Computed values

BaRhPt in Imma, No. 74 / DFT (r2SCAN) / electrons per atom (filled shells, Ba 5p) 5.9 / band centre from the Fermi level (filled shells, Ba 5p) -13.07 eV / electrons per atom (filled shells, Rh 4d) 8.6 / band centre from the Fermi level (filled shells, Rh 4d) -1.60 eV / electrons per atom (filled shells, Pt 5d) 9.1 / band centre from the Fermi level (filled shells, Pt 5d) -2.91 eV
Ca<sub>8</sub>PdSn<sub>2</sub> in C2/m, No. 12 / DFT (r2SCAN) / electrons per atom (filled shells, Pd 4d) 9.7 / band centre from the Fermi level (filled shells, Pd 4d) -2.95 eV / electrons per atom (filled shells, Sn 5s) 1.7 / band centre from the Fermi level (filled shells, Sn 5s) -7.41 eV / electrons per atom (filled shells, Sn 5p) 4.5 / band centre from the Fermi level (filled shells, Sn 5p) -1.97 eV
CsRb<sub>3</sub>K<sub>2</sub>F<sub>6</sub> in C2/m, No. 12 / DFT (r2SCAN) / electrons per atom (filled shells, Cs 5p) 5.9 / band centre from the valence band top (filled shells, Cs 5p) -5.05 eV / electrons per atom (filled shells, Rb 4p) 6.0 / band centre from the valence band top (filled shells, Rb 4p) -7.55 eV / electrons per atom (filled shells, K 3p) 6.0 / band centre from the valence band top (filled shells, K 3p) -10.12 eV
Sc<sub>2</sub>MnPd<sub>9</sub> in P4/mmm, No. 123 / DFT (r2SCAN) / electrons per atom (filled shells, Sc 3d) 1.7 / band centre from the Fermi level (filled shells, Sc 3d) -2.63 eV / electrons per atom (filled shells, Mn 3d) 5.4 / band centre from the Fermi level (filled shells, Mn 3d) -2.99 eV / electrons per atom (filled shells, Pd 4d) 9.4 / band centre from the Fermi level (filled shells, Pd 4d) -2.72 eV
Zr2IBr5 in Amm2 / r2SCAN+rVV10 / electrons per atom (filled shells, Zr 4d) 2.8 / electrons per atom (filled shells, I 5p) 5.2 / band centre from the valence band top (filled shells, I 5p) -3.95 eV / electrons per atom (filled shells, Br 4p) 5.3 / band centre from the valence band top (filled shells, Br 4p) -4.68 eV
Na<sub>3</sub>Tm<sub>3</sub>ZrS<sub>8</sub> in R-3m, No. 166 / DFT (r2SCAN) / electrons per atom (filled shells, Tm 5d) 1.8 / electrons per atom (filled shells, Zr 4d) 2.5 / electrons per atom (filled shells, S 3p) 4.8 / band centre from the valence band top (filled shells, S 3p) -1.75 eV
Y<sub>4</sub>CAsS<sub>2</sub> in I4/mmm, No. 139 / DFT (r2SCAN) / electrons per atom (filled shells, Y 4d) 2.0 / electrons per atom (filled shells, C 2p) 3.4 / band centre from the Fermi level (filled shells, C 2p) -1.81 eV / electrons per atom (filled shells, As 4s) 1.5 / band centre from the Fermi level (filled shells, As 4s) -11.04 eV / electrons per atom (filled shells, As 4p) 4.0
ordered Cs<sub>1.5</sub>Rb<sub>0.5</sub>NaAs in P3m1, No. 156 / r2SCAN+rVV10 / electrons per atom (filled shells, Cs 5p) 5.9 / band centre from the valence band top (filled shells, Cs 5p) -9.59 eV / electrons per atom (filled shells, Rb 4p) 6.0 / band centre from the valence band top (filled shells, Rb 4p) -12.27 eV / electrons per atom (filled shells, As 4s) 1.8 / band centre from the valence band top (filled shells, As 4s) -8.39 eV
Fr<sub>2</sub>TcCl<sub>6</sub> in Fm-3m, No. 225 / r2SCAN+rVV10 / electrons per atom (filled shells, Tc 4d) 5.1 / band centre from the valence band top (filled shells, Tc 4d) -2.68 eV / electrons per atom (filled shells, Cl 3p) 5.5 / band centre from the valence band top (filled shells, Cl 3p) -1.91 eV
Sc<sub>3</sub>Ni<sub>2</sub>Sn<sub>4</sub> in C2/m, No. 12 / DFT (r2SCAN) / electrons per atom (filled shells, Sn 5p) 3.1 / band centre from the Fermi level (filled shells, Sn 5p) -3.01 eV
Cs<sub>2</sub>PdBrCl<sub>3</sub> in Amm2, No. 38 / r2SCAN+rVV10 / electrons per atom (filled shells, Cs 5p) 6.0 / band centre from the valence band top (filled shells, Cs 5p) -6.72 eV / electrons per atom (filled shells, Pd 4d) 8.8 / band centre from the valence band top (filled shells, Pd 4d) -1.38 eV / electrons per atom (filled shells, Br 4p) 5.5 / band centre from the valence band top (filled shells, Br 4p) -1.56 eV
benitoite-type KCaP<sub>3</sub>O<sub>9</sub> / DFT (r2SCAN) / electrons per atom (filled shells, K 3p) 6.0 / band centre from the valence band top (filled shells, K 3p) -10.77 eV / electrons per atom (filled shells, P 3p) 1.1 / band centre from the valence band top (filled shells, P 3p) -5.65 eV / electrons per atom (filled shells, O 2p) 5.1 / band centre from the valence band top (filled shells, O 2p) -2.82 eV
TaCoRuPt in Pmmm, No. 47 / DFT (r2SCAN) / electrons per atom (filled shells, Pt 5d) 8.8 / band centre from the Fermi level (filled shells, Pt 5d) -4.36 eV
Rb<sub>2</sub>Au<sub>2</sub>TiS<sub>4</sub> in P4<sub>2</sub>/mcm, No. 132 / r2SCAN+rVV10 / electrons per atom (filled shells, Rb 4p) 6.0 / band centre from the valence band top (filled shells, Rb 4p) -11.48 eV / electrons per atom (filled shells, Au 5d) 9.6 / band centre from the valence band top (filled shells, Au 5d) -3.99 eV / electrons per atom (filled shells, Ti 3d) 2.8 / band centre from the valence band top (filled shells, Ti 3d) -3.06 eV
La<sub>4</sub>GaBiN in Cmcm, No. 63 / r2SCAN+rVV10 / electrons per atom (filled shells, N 2p) 3.8 / band centre from the Fermi level (filled shells, N 2p) -3.42 eV
SrPb<sub>5</sub>Se<sub>6</sub> in C2/m, No. 12 / r2SCAN+rVV10 / electrons per atom (filled shells, Pb 6s) 1.9 / band centre from the valence band top (filled shells, Pb 6s) -7.26 eV / electrons per atom (filled shells, Pb 6p) 1.6 / electrons per atom (filled shells, Se 4p) 4.7 / band centre from the valence band top (filled shells, Se 4p) -2.11 eV
La<sub>8</sub>Rh<sub>2</sub>Ir<sub>3</sub> in C2/m, No. 12 / DFT (r2SCAN) / electrons per atom (filled shells, La 5d) 2.0 / band centre from the Fermi level (filled shells, La 5d) -2.25 eV / electrons per atom (filled shells, La 4f) 0.2 / band centre from the Fermi level (filled shells, La 4f) -2.27 eV / electrons per atom (filled shells, Rh 4d) 8.4 / band centre from the Fermi level (filled shells, Rh 4d) -2.53 eV
Hf<sub>4</sub>N<sub>3</sub> in I4/mmm, No. 139 / DFT (r2SCAN) / electrons per atom (filled shells, Hf 5d) 2.6 / band centre from the Fermi level (filled shells, Hf 5d) -3.33 eV / electrons per atom (filled shells, N 2p) 4.1 / band centre from the Fermi level (filled shells, N 2p) -5.52 eV
YPt<sub>2</sub>GaGe in P4/nmm, No. 129 / DFT (r2SCAN) / electrons per atom (filled shells, Y 4d) 2.0 / band centre from the Fermi level (filled shells, Y 4d) -2.82 eV / electrons per atom (filled shells, Pt 5d) 8.9 / band centre from the Fermi level (filled shells, Pt 5d) -4.09 eV / electrons per atom (filled shells, Ga 4s) 1.2 / band centre from the Fermi level (filled shells, Ga 4s) -7.37 eV
SrPdCuSi<sub>2</sub> in I-4m2, No. 119 / DFT (r2SCAN) / electrons per atom (filled shells, Pd 4d) 9.3 / band centre from the Fermi level (filled shells, Pd 4d) -3.72 eV / electrons per atom (filled shells, Cu 3d) 9.7 / band centre from the Fermi level (filled shells, Cu 3d) -3.32 eV / electrons per atom (filled shells, Si 3p) 3.3 / band centre from the Fermi level (filled shells, Si 3p) -2.96 eV
Ta3Nb4Co6 in R-3m / DFT (r2SCAN) / electrons per atom (filled shells, Ta 5d) 4.1 / band centre from the Fermi level (filled shells, Ta 5d) -2.46 eV / electrons per atom (filled shells, Nb 4d) 4.3 / band centre from the Fermi level (filled shells, Nb 4d) -2.28 eV / electrons per atom (filled shells, Co 3d) 7.8 / band centre from the Fermi level (filled shells, Co 3d) -2.30 eV
ScCo<sub>4</sub>Ge<sub>6</sub> in I-42m, No. 121 / DFT (r2SCAN) / electrons per atom (filled shells, Ge 4p) 2.8 / band centre from the Fermi level (filled shells, Ge 4p) -4.25 eV
Sc<sub>2</sub>ZnIn in Fm-3m, No. 225 / DFT (r2SCAN) / electrons per atom (filled shells, In 5p) 3.0 / band centre from the Fermi level (filled shells, In 5p) -2.36 eV
Ti<sub>13</sub>In<sub>3</sub> in Amm2, No. 38 / DFT (r2SCAN) / electrons per atom (filled shells, Ti 3d) 2.9 / band centre from the Fermi level (filled shells, Ti 3d) -1.10 eV / electrons per atom (filled shells, In 5s) 1.2 / band centre from the Fermi level (filled shells, In 5s) -6.10 eV / electrons per atom (filled shells, In 5p) 2.7 / band centre from the Fermi level (filled shells, In 5p) -2.57 eV
SrY<sub>2</sub>Ga<sub>6</sub> in P6/mmm, No. 191 / DFT (r2SCAN) / electrons per atom (filled shells, Y 4d) 1.9 / band centre from the Fermi level (filled shells, Y 4d) -1.89 eV / electrons per atom (filled shells, Ga 4s) 1.0 / band centre from the Fermi level (filled shells, Ga 4s) -6.98 eV / electrons per atom (filled shells, Ga 4p) 2.5 / band centre from the Fermi level (filled shells, Ga 4p) -2.59 eV
YMgCu in P-62m, No. 189 / DFT (r2SCAN) / electrons per atom (filled shells, Y 4d) 2.4 / band centre from the Fermi level (filled shells, Y 4d) -1.63 eV / electrons per atom (filled shells, Cu 3d) 9.7 / band centre from the Fermi level (filled shells, Cu 3d) -3.17 eV
Sc<sub>4</sub>Os<sub>7</sub>Ge<sub>6</sub> in Im-3m, No. 229 / DFT (r2SCAN) / electrons per atom (filled shells, Sc 3d) 1.9 / band centre from the Fermi level (filled shells, Sc 3d) -2.50 eV / electrons per atom (filled shells, Os 5d) 7.1 / band centre from the Fermi level (filled shells, Os 5d) -2.63 eV / electrons per atom (filled shells, Ge 4s) 1.4 / band centre from the Fermi level (filled shells, Ge 4s) -9.28 eV
Sr<sub>2</sub>Ag<sub>4</sub>Zn<sub>3</sub> in Fmmm, No. 69 / DFT (r2SCAN) / electrons per atom (filled shells, Ag 4d) 9.9 / band centre from the Fermi level (filled shells, Ag 4d) -5.07 eV / electrons per atom (filled shells, Zn 3d) 10 / band centre from the Fermi level (filled shells, Zn 3d) -7.49 eV
Hf<sub>2</sub>Cu<sub>2</sub>Al<sub>3</sub> in Cmcm, No. 63 / DFT (r2SCAN) / electrons per atom (filled shells, Hf 5d) 3.3 / band centre from the Fermi level (filled shells, Hf 5d) -2.11 eV / electrons per atom (filled shells, Cu 3d) 9.7 / band centre from the Fermi level (filled shells, Cu 3d) -3.47 eV / electrons per atom (filled shells, Al 3p) 2.3 / band centre from the Fermi level (filled shells, Al 3p) -3.15 eV
Sr<sub>2</sub>MnPd<sub>3</sub>As<sub>4</sub> in P-4m2, No. 115 / DFT (r2SCAN) / electrons per atom (filled shells, As 4p) 4.0 / band centre from the Fermi level (filled shells, As 4p) -3.44 eV
TlIn2F4 in P1 / DFT (r2SCAN) / electrons per atom (filled shells, In 5p) 0.8 / band centre from the valence band top (filled shells, In 5p) -3.96 eV / electrons per atom (filled shells, F 2p) 5.6 / band centre from the valence band top (filled shells, F 2p) -4.74 eV
Mg<sub>4</sub>RhPt<sub>2</sub>Au in R-3m, No. 166 / DFT (r2SCAN) / electrons per atom (filled shells, Rh 4d) 8.9 / band centre from the Fermi level (filled shells, Rh 4d) -2.07 eV / electrons per atom (filled shells, Pt 5d) 9.4 / band centre from the Fermi level (filled shells, Pt 5d) -3.40 eV / electrons per atom (filled shells, Au 5d) 9.8 / band centre from the Fermi level (filled shells, Au 5d) -5.40 eV